{"compound": "ordered Mg0.5Hg0.5O", "space_group": "R-3m", "method": "DD-r2SCANH", "calculated largest gap near E_F [eV]": 4.219, "calculated energy gap between occupied and unoccupied states [eV]": 4.219}
{"compound": "ordered Hf0.75Zr0.25S1.5Se0.5", "space_group": "Pm", "method": "r2SCAN+SOC", "calculated largest gap near E_F [eV]": 0.975, "calculated energy gap between occupied and unoccupied states [eV]": 0.975}